Computed values

| crystal | case | functional | remark | result |
|---|---|---|---|---|
| HI(a) + Cl(a) → HCl(a) + I(a) on Rh(111) | - | rev-vdW-DF2 | this method missed its lab check | barrier height from the separately adsorbed reactants 0.05 eV |
| amorphous indium gallium zinc oxide with an atomic ratio of In:Ga:Zn = 3:1:2 | O atom (bonded to 2 In, 1 Ga and 1 Zn; 3.55 Å from the defect) at interstitial H (charge -1; as a hydroxyl; nearest metals Zn at 2.3 Å, Zn at 2.5 Å, In at 2.8 Å, In at 2.8 Å and Zn at 2.9 Å) | HSE06 on r2SCAN geometries | such values missed their lab check; a learned potential made the glass; it may ionize in a larger cell; metals trap two of the electrons, and in HSE06 such forms are almost never as stable as charge +1 | C_Q(¹⁷O) 2.54 MHz |